Simulation summary

Task: estimate the HSEsol result for Cu7In8SnTe16 [I-4].
Answer: net magnetization 0.00 μB/atom

Task: estimate the HSE06 result for Sn4Te3S [Pmn21].
Answer: net magnetization 0.00 μB/atom

Q: What does r2SCAN give for La12Ni6O25 [C222] (remark: the magnetic order is undecided)?
A: The net magnetization is 0.08 μB/atom.

Q: What does r2SCAN give for YRh3In2 [P-3m1]?
A: The net magnetization is 0.00 μB/atom.

Q: What does r2SCAN give for MgTi3Co4 [R-3m]?
A: The net magnetization is 0.25 μB/atom.

Q: What does HSEsol give for BaW2O6 [Cmcm]?
A: The net magnetization is 0.00 μB/atom.

Task: estimate the r2SCAN+rVV10 result for MnAl15Sb12As4 [R3m].
Answer: net magnetization 0.13 μB/atom

Q: What does r2SCAN+rVV10 give for GeSiO4 [P3121]?
A: The net magnetization is 0.00 μB/atom.

Task: estimate the r2SCAN+rVV10 result for Mg3Hg2Se5 [I-4m2].
Answer: net magnetization 0.00 μB/atom

Task: estimate the r2SCAN result for Y2O3 [R-3c].
Answer: net magnetization 0.00 μB/atom

Task: estimate the HSE06+D3 result for kochkarite (PbBi4Te7).
Answer: net magnetization 0.00 μB/atom

Q: What does r2SCAN+rVV10 give for RbLi2AsSe4 [I-42m]?
A: The net magnetization is 0.00 μB/atom.

Task: estimate the r2SCAN result for CuNb4Te2Se6 [P63mc].
Answer: net magnetization 0.00 μB/atom

Task: estimate the r2SCAN result for Gd3FeO6 [Cmc21] (remark: the magnetic order is undecided).
Answer: net magnetization 0.90 μB/atom

Q: What does r2SCAN give for LaIr2GaSi [P4/nmm]?
A: The net magnetization is 0.00 μB/atom.

Q: What does r2SCAN+rVV10 give for Ba2InO [Cmcm]?
A: The net magnetization is 0.00 μB/atom.